[DFT-PBE] GeSiN2O in P21, -2% biaxial strain in the (100) plane: out-of-plane strain normal to (100) = 1.074 %
[DFT-PBE] RbGa3 in I-4m2, +1.2% biaxial strain in the (100) plane: out-of-plane strain normal to (100) = -0.982 %
[r2SCAN+D3(BJ)] SiS2-type BeCl2, +2% biaxial strain in the (100) plane: out-of-plane strain normal to (100) = -1.366 %